Simulation summary

We ran HSE06 + SOC on electron carriers in scheelite-type AgTcO$_4$ and found that its Seebeck coefficient at 600 K (doping 1e+18 per cm³) is -672 μV/K, its Seebeck coefficient at 600 K (doping 1e+19 per cm³) is -474 μV/K, its Seebeck coefficient at 600 K (doping 1e+20 per cm³) is -278 μV/K and its Seebeck coefficient at 600 K (doping 1e+21 per cm³) is -99 μV/K.

We ran r²SCAN+U on FeTiO3 (Cc) and found that its mean phonon frequency (Fe) is 200 cm-1, its mean phonon frequency (Ti) is 310 cm-1 and its mean phonon frequency (O) is 424 cm-1.

When BaB5O7F3 (Cmc21) is calculated with r²SCAN, the vibrational free energy (50 K) is 113 meV/atom, the vibrational free energy (100 K) is 111 meV/atom, the vibrational free energy (200 K) is 104 meV/atom, the vibrational free energy (298 K) is 92 meV/atom, the vibrational free energy (600 K) is 27 meV/atom and the vibrational free energy (1000 K) is -107 meV/atom.

We ran r²SCAN on durangite (NaAl(AsO$_4$)F) (calculated at 300 K) and found that its frequency below which heat is carried (50%) is 78 cm-1 and its frequency below which heat is carried (90%) is 337 cm-1.